Calculated properties

Crystal & Symmetry & Functional & Result \\
\hline
Ca3PbSe4 & Cmmm & r2SCAN+SOC & SOC-induced valence-band spin splitting 0.00 meV; spin-splitting coefficient αVB 0.00 eV Å; conduction-electron spin splitting 0.00 meV; spin-splitting coefficient α for conduction electrons 0.00 eV Å \\
trigonal SrMgZn2Ge2 & P-3m1, trigonal & r2SCAN & nearest-neighbour Zn–Ge distance 2.49 Å; nearest-neighbour Mg–Zn distance 2.88 Å; nearest-neighbour Sr–Ge distance 3.25 Å \\